DFT results

crystal; symmetry; method; max. long-lived d moment (PM state) [μB]; largest unscreened (instantaneous) d-shell local moment [μB]
orthorhombic Mn1 Ni1 O2; #65; PBEsol+DMFT; 4.791; 4.811